DFT results

Crystal & Symmetry & Case & Functional & Remark & Result \\
\hline
LiFePb$_2$O$_6$ & C2/c, No. 15 & (001) slab, 8.5 Å film & DFT-r2SCAN & not the ground state & average nearest-neighbor distance ⟨d$_{NN}$⟩ 1.924 Å; geometric slab thickness excluding atomic radii 7.201 Å; min. internuclear distance 1.756 Å \\
ScAg$_3$Zn$_2$ & P6$_3$/mmc, No. 194 & (10$\bar{1}$0) slab, 7.7 Å film & DFT-r2SCAN & - & average nearest-neighbor distance ⟨d$_{NN}$⟩ 2.648 Å; geometric slab thickness excluding atomic radii 7.008 Å; min. internuclear distance 2.534 Å \\
GdTe$_2$ & P4/nmm, No. 129 & (100) slab, 11.0 Å film & DFT-PBEsol & - & average nearest-neighbor distance ⟨d$_{NN}$⟩ 3.089 Å; geometric slab thickness excluding atomic radii 9.547 Å; min. internuclear distance 3.020 Å \\
SrRuZnP & P4/nmm & (100) surface, 11.8 Å film & DFT-r2SCAN & - & average nearest-neighbor distance ⟨d$_{NN}$⟩ 2.566 Å; geometric slab thickness excluding atomic radii 10.29 Å; min. internuclear distance 2.277 Å \\
Heusler TaNi$_2$Al & - & (110) slab, 12.6 Å film & DFT-r2SCAN & - & average nearest-neighbor distance ⟨d$_{NN}$⟩ 2.494 Å; geometric slab thickness excluding atomic radii 10.56 Å; min. internuclear distance 2.447 Å \\
Ba$_6$IrO$_2$ & C2/m, No. 12 & (010) slab, 8.7 Å film & DFT-r2SCAN & - & average nearest-neighbor distance ⟨d$_{NN}$⟩ 2.525 Å; geometric slab thickness excluding atomic radii 7.200 Å; min. internuclear distance 2.357 Å \\
Ag2Al & C2/c & (001) surface, 9.2 Å film & DFT-r2SCAN & - & average nearest-neighbor distance ⟨d$_{NN}$⟩ 2.795 Å; geometric slab thickness excluding atomic radii 7.114 Å; min. internuclear distance 2.786 Å \\
SrMnRhGe2 & - & (100) film, about 8 Å thick, with Ti for the outermost Mn & DFT-PBEsol & - & average nearest-neighbor distance ⟨d$_{NN}$⟩ 2.589 Å; vertical height h between the lowest and highest atoms 6.612 Å; separation between a replacement atom and the closest atom in the rest of the thin film 2.532 Å \\
Mg$_8$Pt$_2$Ni & C2/m, No. 12 & (110) slab, 12.8 Å film & DFT-r2SCAN & - & average nearest-neighbor distance ⟨d$_{NN}$⟩ 2.615 Å; geometric slab thickness excluding atomic radii 12.19 Å; min. internuclear distance 2.568 Å \\
MgY$_2$ & Cmcm, No. 63 & (001) slab, 8.1 Å film & DFT-r2SCAN & - & average nearest-neighbor distance ⟨d$_{NN}$⟩ 3.285 Å; geometric slab thickness excluding atomic radii 5.468 Å; min. internuclear distance 3.230 Å \\
CaMnF6 & C2/m & (100) surface, 11.7 Å film & DFT-HSE06 & - & average nearest-neighbor distance ⟨d$_{NN}$⟩ 1.849 Å; geometric slab thickness excluding atomic radii 11.49 Å; min. internuclear distance 1.729 Å \\
NbMnIrAl & F$\bar{4}$3m, No. 216 & (110) slab, 4.3 Å film & DFT-PBEsol & - & average nearest-neighbor distance ⟨d$_{NN}$⟩ 2.496 Å; geometric slab thickness excluding atomic radii 2.442 Å; min. internuclear distance 2.438 Å \\
TaNbPd & P4/nmm, No. 129 & (100) slab, 6.5 Å film & DFT-r2SCAN & - & average nearest-neighbor distance ⟨d$_{NN}$⟩ 2.679 Å; geometric slab thickness excluding atomic radii 4.886 Å; min. internuclear distance 2.641 Å \\
InAlAsSb & R3m, No. 160 & (11$\bar{2}$0) slab, 4.3 Å film & DFT-HSE06 & - & average nearest-neighbor distance ⟨d$_{NN}$⟩ 2.560 Å; geometric slab thickness excluding atomic radii 3.199 Å; min. internuclear distance 2.396 Å \\
TiNb$_5$ & Cmmm, No. 65 & (100) slab, 4.6 Å film & DFT-r2SCAN & - & average nearest-neighbor distance ⟨d$_{NN}$⟩ 2.681 Å; geometric slab thickness excluding atomic radii 2.187 Å; min. internuclear distance 2.675 Å \\
ZrTiNbN$_3$ & I4mm, No. 107 & (110) slab, 6.6 Å film & DFT-r2SCAN & - & average nearest-neighbor distance ⟨d$_{NN}$⟩ 2.106 Å; geometric slab thickness excluding atomic radii 4.676 Å; min. internuclear distance 1.992 Å \\
In$_2$GaTe$_3$ & I4/mmm, No. 139 & (110) slab, 9.1 Å film & DFT-r2SCAN & - & average nearest-neighbor distance ⟨d$_{NN}$⟩ 2.995 Å; geometric slab thickness excluding atomic radii 6.503 Å; min. internuclear distance 2.874 Å \\
Ni2AuZn & Pmmn & (100) surface, 6.4 Å film & DFT-r2SCAN & - & average nearest-neighbor distance ⟨d$_{NN}$⟩ 2.538 Å; geometric slab thickness excluding atomic radii 4.442 Å; min. internuclear distance 2.509 Å \\
LiTaO$_3$ & Cmcm, No. 63 & (010) slab, 7.5 Å film & DFT-PBEsol & - & average nearest-neighbor distance ⟨d$_{NN}$⟩ 1.857 Å; geometric slab thickness excluding atomic radii 6.029 Å; min. internuclear distance 1.778 Å \\
Hf$_4$CoAg & P4/mmm, No. 123 & (110) slab, 8.9 Å film & DFT-PBEsol & - & average nearest-neighbor distance ⟨d$_{NN}$⟩ 2.703 Å; geometric slab thickness excluding atomic radii 6.594 Å; min. internuclear distance 2.517 Å \\
Li$_2$AgAsS$_4$ & I$\bar{4}$2m, No. 121 & (100) slab, 11.1 Å film & DFT-HSE06 & - & average nearest-neighbor distance ⟨d$_{NN}$⟩ 2.243 Å; geometric slab thickness excluding atomic radii 11.18 Å; min. internuclear distance 2.117 Å \\
PdSeI$_2$ & P$\bar{1}$, No. 2 & (110) slab, 10.7 Å film & DFT-PBEsol & - & average nearest-neighbor distance ⟨d$_{NN}$⟩ 2.532 Å; geometric slab thickness excluding atomic radii 10.38 Å; min. internuclear distance 2.397 Å \\
Ru$_4$PdSi$_5$ & P4/mmm, No. 123 & (101) slab, 11.4 Å film & DFT-r2SCAN & - & average nearest-neighbor distance ⟨d$_{NN}$⟩ 2.403 Å; geometric slab thickness excluding atomic radii 12.06 Å; min. internuclear distance 2.287 Å \\
MoSi2-type Au$_2$Al & I4/mmm, No. 139 & (101) slab, 15.6 Å film & DFT-r2SCAN & - & average nearest-neighbor distance ⟨d$_{NN}$⟩ 2.642 Å; min. internuclear distance 2.523 Å \\
TiAgAl$_2$ & I$\bar{4}$m2, No. 119 & (100) slab, 5.8 Å film & DFT-r2SCAN & - & average nearest-neighbor distance ⟨d$_{NN}$⟩ 2.720 Å; geometric slab thickness excluding atomic radii 3.860 Å; min. internuclear distance 2.684 Å \\
Pd4AuSn & C2/m & (110) surface, 14.2 Å film & DFT-r2SCAN & - & average nearest-neighbor distance ⟨d$_{NN}$⟩ 2.739 Å; geometric slab thickness excluding atomic radii 12.82 Å; min. internuclear distance 2.645 Å \\
BaRuZnP & - & (100) thin film, about 8 Å thick (on the ordered crystal's own axes), with Fe for the outermost Ru & DFT-PBEsol & - & average nearest-neighbor distance ⟨d$_{NN}$⟩ 2.523 Å; vertical height h between the lowest and highest atoms 6.320 Å; separation between a replacement atom and the closest atom in the rest of the thin film 2.203 Å \\
ZrCoC & P$\bar{6}$2m, No. 189 & (10$\bar{1}$0) slab, 5.1 Å film & DFT-r2SCAN & - & average nearest-neighbor distance ⟨d$_{NN}$⟩ 2.175 Å; geometric slab thickness excluding atomic radii 4.186 Å; min. internuclear distance 2.076 Å \\
SrMgAu$_2$Ge$_2$ & P$\bar{3}$m1, No. 164 & (11$\bar{2}$0) slab, 11.1 Å film & DFT-r2SCAN & - & average nearest-neighbor distance ⟨d$_{NN}$⟩ 2.721 Å; geometric slab thickness excluding atomic radii 9.216 Å; min. internuclear distance 2.563 Å \\
CsAuTe$_2$Se & C2/c, No. 15 & (010) slab, 13.2 Å film & DFT-HSE06 & - & average nearest-neighbor distance ⟨d$_{NN}$⟩ 2.825 Å; geometric slab thickness excluding atomic radii 11.92 Å; min. internuclear distance 2.585 Å \\
Cu$_2$ZrS$_3$ & C2/m, No. 12 & (001) slab, 12.8 Å film & DFT-HSE06 & - & average nearest-neighbor distance ⟨d$_{NN}$⟩ 2.325 Å; geometric slab thickness excluding atomic radii 11.81 Å; min. internuclear distance 2.254 Å \\
Ag5Cu2 & I4/mmm & (101) surface, 11.3 Å film & DFT-r2SCAN & - & average nearest-neighbor distance ⟨d$_{NN}$⟩ 2.663 Å; geometric slab thickness excluding atomic radii 10.92 Å; min. internuclear distance 2.403 Å \\